Computed values

Q: What does r2SCAN give for a zinc atom occupying a tin lattice site in hexagonal SnCu3 in P63/mmc (substituted fraction x = 1/6)?
A: The DOS within ~0.4 eV of EF is 0.274 states/eV per atom.

Task: estimate the LDA result for Au substituting for Ru (next to 4 Co, 4 Nb and 4 Ru) in Nb2Ru3Co3 in P-4m2 (16.7% Au).
Answer: DOS within ~0.4 eV of EF 1.011 states/eV per atom

Task: estimate the SCAN result for MnS2 in Pa-3.
Answer: DOS within ~0.4 eV of EF 0.099 states/eV per atom, electron spin polarization in an energy window around EF -77.74 % and maximum spin magnetic moment on a single atom 1.119 Bohr magnetons
Experiment gives MnS2 (pyrite, Pa-3) an ordered moment of 5 μB (for Mn).

Task: estimate the r2SCAN result for Ba2CaReS6 in I4/m (remark: doubtful: the average over energy may be far from the value at the Fermi level itself, and can even change the other way).
Answer: DOS within ~0.4 eV of EF 0.445 states/eV per atom

Q: What does BLYP give for a neutral oxygen-site vacancy (next to 2 Ru) in tetragonal RuTiSr2O6 in P4/mmm (cell size N_atoms = 30)?
A: The DOS within ~0.4 eV of EF is 0.530 states/eV per atom.

Task: estimate the rVV10 result for trigonal GaGe2SbTe5 in P3m1.
Answer: DOS within ~0.4 eV of EF 0.388 states/eV per atom

Task: estimate the GFN1-xTB (tight binding) result for SnC2Si5 in Cm.
Answer: DOS within ~0.4 eV of EF 0.298 states/eV per atom and highest Γ-point phonon frequency of the simulation cell 751.5 1/cm

Q: What does WC give for the neutral hydrogen interstitial in rock-salt yttrium monoarsenide (cell size N_atoms = 32)?
A: The DOS within ~0.4 eV of EF is 0.139 states/eV per atom.